* Al₂O₃ on InGaZnO₄ (both amorphous), added In atom (bonded to 4 O at 2.00 to 2.20 Å; 1.4 Å into the amorphous Al2O3 from the interface) at In on Al's site (charge 0; 1.4 Å into the amorphous Al2O3 from the interface) in a stack: DFT-HSE06 (remark: one small model of the interface; includes a wider rearrangement of the stack; atoms move off their sites) indium partial atomic charge (IAO scheme, ground state) 1.35 e